Simulation summary

| Formula | Space group | System | Method | Result |
|---|---|---|---|---|
| α-quartz SiO2 | P3221 | Al on Si's site next to N on O's site, charge 0, spin 1, about C1 symmetry, nucleus: O with 1 Si at 1.58 Å and 1 Al at 1.70 Å, 2.78 Å from the atom with the most spin | DFT-HSE06 | isotropic hyperfine parameter a for ¹⁷O -3.54 MHz; anisotropic ¹⁷O hyperfine coupling constant b (A∥ = a + 2b) -1.90 MHz; e²qQ/h for ¹⁷O -3.45 MHz; quadrupole asymmetry parameter 0.24; spin-up minus spin-down electron count in the atom's Voronoi cell 0.020 electrons; integrated s spin density inside the atomic PAW sphere 0.001 electrons |
| monoclinic hafnium oxide | - | V_{O}-Sn_{Hf}, charge -1, spin 1/2, on the O site with 3 Hf at a mean 2.08 Å, about C1 symmetry, nucleus: O with 3 Hf at 2.07 to 2.15 Å, 2.89 Å from the atom with the most spin | DFT-HSE06 | isotropic hyperfine parameter a for ¹⁷O -22.9 MHz; anisotropic ¹⁷O hyperfine coupling constant b (A∥ = a + 2b) -2.61 MHz; e²qQ/h for ¹⁷O 0.85 MHz; quadrupole asymmetry parameter 0.37; spin-up minus spin-down electron count in the atom's Voronoi cell 0.035 electrons; integrated s spin density inside the atomic PAW sphere 0.003 electrons |
| alpha-alumina | R3̄c | point defect Cu_{Al}, charge -1, spin 1/2, about C1 symmetry, nucleus: O with 4 Al at 1.84 to 2.01 Å, 4.18 Å from the atom with the most spin | PBEsol on HSE06 geometries | isotropic hyperfine parameter a for ¹⁷O -3.39 MHz; anisotropic ¹⁷O hyperfine coupling constant b (A∥ = a + 2b) -1.28 MHz; e²qQ/h for ¹⁷O 2.18 MHz; spin-up minus spin-down electron count in the atom's Voronoi cell 0.007 electrons |